DFT results

[r2SCAN] low quartz (silica), complex formed by Mg on the Si site and interstitial H, total magnetic moment 0 μB for q = +1 and 1 μB for q = 0, metastable configuration at q = 0 (remark: it has rearranged away from the named sites): generalized coordinate change ΔQ, charge states +1/0 = 8.13 amu^½ Å, maximum atomic displacement between charge states +1 and 0 = 0.83 Å
[harmonic transition-state theory on RPBE//rev-vdW-DF2] surface reaction SiCl₃CH₃_ads → SiCl₂CH₃_ads + Cl_ads on single-crystal Mo(110) (remark: the saddle is mainly another motion than the bond's breaking): 300 °C reverse rate constant per site at unit coverages, log10(k/s⁻¹) = -10.2, log10 of the reactive uptake coefficient per gas-surface collision at T = 300 °C = -11.2
[r2SCAN] amorphous In-Ga oxide (In:Ga = 3:1), In atom (bonded to 5 O and 1 H; to 6 O without the defect; 1.95 Å from the defect) at an O vacancy holding two H (charge 0; as two H on metals; the missing O was bonded to 2 In and 2 Ga; nearest metals Ga at 2.1 Å, In at 2.1 Å, Ga at 2.2 Å, In at 2.5 Å and Ga at 3.3 Å) (remark: such values missed their lab check, which had only other elements; a learned potential made the glass): ¹¹⁵In NMR quadrupolar coupling parameter C_Q = -204 MHz, asymmetry parameter of the nuclear quadrupole interaction = 0.30
[HSE06] c-indium oxide, Ir on the In site, lowest-energy configuration for each charge state (remark: the supercell may bias an open shell's anisotropy; not checked against measurements): thermodynamic transition level ε(+1/0) relative to the valence band maximum at a hydrostatic volumetric strain of -1.5% = 2.130 eV, thermodynamic transition level ε(+1/0) relative to the valence band maximum at a hydrostatic volumetric strain of +1.5% = 2.135 eV, charge transition level ε(+1/0) relative to the VBM at -2% biaxial strain in the (001) plane, most favorable defect orientation = 2.129 eV, charge transition level ε(+1/0) relative to the VBM at +2% biaxial strain in the (001) plane, most favorable defect orientation = 2.128 eV, (+1/0) charge transition level above the VBM at -1% strain under uniaxial stress along [110], most favorable defect orientation = 2.126 eV, (+1/0) charge transition level above the VBM at +1% strain under uniaxial stress along [110], most favorable defect orientation = 2.126 eV
[PBEsol + Boltzmann transport with a constant relaxation time] Nb4B3C2 [Cmcm], r2SCAN structure, axes c < a < b (remark: the same calculation in r2SCAN missed its lab check on Hall coefficients for a constant mean free path; so anisotropic that a polycrystal's value can lie far from the mean): 295 K ordinary Hall coeff. (low field, B along a, − for electrons, + for holes) = -2.76 ×10⁻¹⁰ m³/C, weak-field ordinary Hall coefficient at 295 K with the magnetic field along the b axis = -6.05 ×10⁻¹⁰ m³/C, initial slope dρ_H/dB of the ordinary Hall resistivity at 295 K for B ∥ c (negative if electron-like) = -2.46 ×10⁻¹⁰ m³/C, orientation-averaged normal Hall coefficient at 295 K (low field, negative for n-type conduction) = -3.76 ×10⁻¹⁰ m³/C
[r²SCAN+rVV10//rev-vdW-DF2] surface reaction SiF₂CH₃_ads → SiFCH₃_ads + F_ads on single-crystal W(110) (remark: not checked against measurements): energy change of the surface reaction, each species adsorbed on its own = 0.16 eV
[scalar-relativistic PBE0] an isolated pair of neutral Be and Se atoms, lowest electronic state found, relative to the separate atoms (remark: not checked against measurements): interaction potential at an internuclear distance of 0.35 Å = 812.8 eV, interaction potential at an internuclear distance of 0.4 Å = 593.6 eV, interaction potential at an internuclear distance of 0.45 Å = 434.8 eV, interaction potential at an internuclear distance of 0.5 Å = 320.0 eV, interaction potential at an internuclear distance of 0.6 Å = 180.0 eV, interaction potential at an internuclear distance of 0.7 Å = 107.6 eV
[r²SCAN-D4//ωB97X-D3(BJ)] gas-phase dissociative ionization e⁻ + AlMe2(NMe2) → AlMe2⁺ + NMe2 + 2 e⁻ (remark: not checked against measurements): thermochemical threshold E_th(0 K) = 10.04 eV
[PBEsol on rescaled r²SCAN geometries] Ru [P63/mmc], interstitial P, under 1 bar of P2, if no compound forms (remark: not checked against measurements; the small cell strains the interstitial, raising its energy): log10 of the phosphorus solubility (atoms per host atom) at 100 °C = -37.6, log10 of the phosphorus solubility (atoms per host atom) at 400 °C = -23.2, log10 of the phosphorus solubility (atoms per host atom) at 800 °C = -16.4
[r²SCAN-D4//ωB97X-D3(BJ)] gas-phase dissociative electron attachment e⁻ + GeMe(NMe2) → GeMe⁻ + NMe2 (remark: not checked against measurements): thermochemical threshold E_th(0 K) = 2.17 eV
[a mean-field microkinetic model on rev-vdW-DF2 (worse than guessing on published processes)] NiSi₂ deposition on silicon-terminated NiSi₂(111) by thermal ALD with alternating pulses of Ni[MeC(NMe)2]2 (first) and SiH₂Cl₂, doses: 10 Pa for 2 s then 100 Pa for 10 s, with 5 s purges, Me-amd: N,N'-dimethylacetamidinate (remark: this model missed its lab check; growth from the precursor alone may be false; the precursor already loosens a ligand as it lands; the model has no sink for the precursor's carbon, so any that stays limits growth; saturation is unsure, as dense layers rebuild the surface; self-limited growth, off the film's composition; the amount may depend on the film's assumed reach; growth that counts as self-limited may still rise with the dose): net Ni GPC at 400 °C = 11 atoms/nm², net Si GPC at 400 °C = 5.0 atoms/nm²
[HISS] interstitial C near the interface of SiO2 on 4H-SiC(1-100), 0.9 Å into the 4H-SiC from interface 1, bonded to 3 C at charge +2, bonded to 3 C + 1 Si at charge -4 (remark: one site in one model; includes a wider rearrangement of the stack; the defect moves or rebonds away from this site; not converged with the cell's size; an unsure charge correction; the same calculation in HSE06 missed its lab check): E_t − E_v (0/-2), 4H-SiC = 2.59 eV, E_t − E_v (-2/-3), 4H-SiC = 3.05 eV, E_t − E_v (-3/-4), 4H-SiC = 3.59 eV
[rev-vdW-DF2//r²SCAN+rVV10] TiN(100) (clean surface), reaction [C2H3O2]* + Mo(cht)(CO)3 → [C2H3O2]Mo(cht)(CO)2* + CO (Mo(cht)(CO)3 = tricarbonyl(cycloheptatriene)molybdenum) at a full inhibitor layer of acetic acid (bound by AcOH → C2H3O2* + ½ H2; 5.6 per nm²), less one molecule per cell,, A = 1.78 nm² per cell (remark: not checked against measurements; a spectator ligand has slipped on or left its metal; an unconfirmed saddle): ΔE‡ relative to the separated reactants = 1.73 eV, energy barrier with respect to the adsorbed state = 2.59 eV
[r²SCAN on HSE06 geometries] monoclinic hafnium oxide [#14], interstitial Au, charge +2, spin 1/2, about Ci symmetry, nucleus: O with 1 Au at 2.09 Å and 3 Hf at 2.13 to 2.26 Å, 2.09 Å from the atom with the most spin, mean of 2 alike (remark: this charge is never the stable one; in a test radical the isotropic part was over 25% off the all-electron value): isotropic ¹⁷O HFCC = -46.1 MHz, anisotropic ¹⁷O hyperfine coupling constant b (A∥ = a + 2b) = -23.5 MHz
[HISS] O vacancy with added N near the interface of orthorhombic Hf0.5Zr0.5O2(100) on amorphous SiO2, in orthorhombic Hf₀.₅Zr₀.₅O₂, 0.7 Å from interface 1 (remark: one site in one model; shallow levels aren't counted; includes a wider rearrangement of the stack; its depth differs with its charge): stable charge q for E_F at the VBM of orthorhombic Hf₀.₅Zr₀.₅O₂ = 4 e, stable charge state with the Fermi level at the CBM of orthorhombic Hf₀.₅Zr₀.₅O₂ = -1 e
[ωB97M-V without VV10//ωB97X-D3(BJ)] gaseous SbF3, name: antimony trifluoride: total dipole moment = 3.76 D
[harmonic transition-state theory on optB88-vdW//rev-vdW-DF2] reaction Ti(N(CH3)2)2* → Ti(N(CH3)2)* + N(CH3)2* on Al-terminated Al3Ti(110) (remark: the same calculation in rev-vdW-DF2 missed its lab check on barriers; the program warned about an electronic state): 300 °C reverse rate constant per site at unit coverages, log10(k/s⁻¹) = 9.7
[r2SCAN] amorphous mixed oxide of indium, gallium and zinc in the atomic proportions 1:3:6, O atom (bonded to 1 Ga and 3 Zn; 3.01 Å from the defect) at interstitial H (charge -1; as H on metal; nearest metals Zn at 1.6 Å, Zn at 1.7 Å, Zn at 2.7 Å, Zn at 3.0 Å and Zn at 3.0 Å) (remark: such values missed their lab check; a learned potential made the glass; usually not the lowest form at this charge): C_Q(¹⁷O) = -2.75 MHz, asymmetry parameter of the nuclear quadrupole interaction = 0.30
[RPBE on rescaled r²SCAN geometries] vanadium aluminum carbide [#194], H bound to the V vacancy (remark: not checked against measurements): base-10 logarithm of the number of vacancies per host atom needed to bind half of the hydrogen atoms at 100 °C = -9.3, base-10 logarithm of the number of vacancies per host atom needed to bind half of the hydrogen atoms at 400 °C = -5.4, base-10 logarithm of the number of vacancies per host atom needed to bind half of the hydrogen atoms at 800 °C = -3.6
[scalar-relativistic CCSD(T)] pair of neutral Cd and Te atoms in vacuum, head-on impact, CM-frame energies, lowest electronic state obtained (remark: not checked against measurements): minimum approach distance at an energy of 1 eV = 2.121 Å, minimum approach distance at an energy of 3 eV = 1.981 Å, minimum approach distance at an energy of 10 eV = 1.756 Å, minimum approach distance at an energy of 30 eV = 1.511 Å, minimum approach distance at an energy of 100 eV = 1.234 Å
[PBEsol on r²SCAN+rVV10 geometries] rutile cell of 8 TiO₂ formula units with 1 Ti replaced with Pb and 2 H inserted interstitially, lowest in energy of the arrangements tried, relaxed to σ_ij = 0, Cm space group, indexed on the ideal rutile cell with a ≤ b (remark: not checked against measurements): ⟨Z*_aa⟩ of O = -2.58 e, bb component of the Born effective charge tensor averaged over O sites = -2.75 e, average Born effective charge of O along the c axis = -3.01 e, ⟨Z*_aa⟩ of H = 0.62 e, bb component of the Born effective charge tensor averaged over H sites = 0.46 e, average Born effective charge of H along the c axis = 0.34 e
[RPBE] single Mo adatom at a close-packed step of fcc Co(100) (remark: the same calculation in r2SCAN+rVV10 missed its lab check on barriers; the adatom is metastable, as it's lower once it enters or rearranges the surface): upper-terrace diffusion barrier (hopping) = 0.720 eV, ledge diffusion barrier, hopping at the foot of the step = 0.271 eV, activation energy for hopping down over the step edge, starting at the upper edge = 1.112 eV, ESB for a descending hop (descent transition state relative to terrace transition state) = 0.524 eV, step-edge exchange barrier for downward transport, referenced to the adatom at the upper edge = 0.532 eV, Ehrlich-Schwoebel (ES) barrier, exchange mechanism, as descent saddle minus terrace saddle = -0.055 eV
[RPBE//rev-vdW-DF2] surface reaction CH₃N(CH₂)CH₃_ads → CH₃N(CH)CH₃_ads + H_ads on single-crystal Rh(111) (remark: not checked against measurements): energy change of the surface reaction, each species adsorbed on its own = -0.09 eV
[scalar-relativistic r²SCAN] pair of neutral Fe and Mo atoms in vacuum, lowest-energy electronic solution found: E_HOMO at R = 0.6 Å = -3.25 eV, E_HOMO at R = 0.7 Å = -3.96 eV, E_HOMO at R = 0.8 Å = -4.02 eV, E_HOMO at R = 0.9 Å = -4.17 eV, E_HOMO at R = 1 Å = -3.47 eV, E_HOMO at R = 1.1 Å = -3.40 eV